Calculated properties

Sc$_4$As$_3$N [Pm$\bar{3}$m] / LDA (remark: doubtful: it includes the strain energy of another functional's geometry) / energy of mixing from ScN and ScAs in the Fm-3m structure: 364.7 meV/atom
Sc$_2$AsN [P4/mmm] / RPA@r2SCAN (remark: doubtful: the cell and its end members may not have kept one structure) / energy of mixing from ScN and ScAs in the Fm-3m structure: 599.0 meV/atom